compound & symmetry & method & N(E$_F$) [per eV per atom] \\
\hline
YPtGa & Pnma, No. 62 & r²SCAN & 0.52 \\
Ba$_4$Hg$_3$Tl & I4/mmm, No. 139 & r²SCAN & 0.70 \\
TaNiCuAl & F$\bar{4}$3m, No. 216 & r²SCAN & 0.43 \\
Hf$_4$VN$_4$ & I4/m, No. 87 & r²SCAN & 0.30 \\